Simulation summary

## amorphous InGaZnO4 generated with a cooling rate of 270 K/ps, In atom (with a share of the trapped electrons; neighbours O at 2.11, 2.15, 2.17 and 2.18 Å; nearest metal Ga at 3.03 Å; 1.98 Å from the defect) at an O vacancy (charge 0; the missing O was bonded to 2 In and 1 Ga; nearest metals Ga at 1.7 Å, In at 2.0 Å, In at 2.5 Å, Zn at 2.9 Å and In at 3.0 Å)
LAK on r²SCAN geometries results
remark: such values missed their lab check, which had only other elements; a learned potential made the glass
¹¹⁵In quadrupolar coupling constant C_Q: -112 MHz
asymmetry η_Q of the quadrupole coupling tensor: 0.62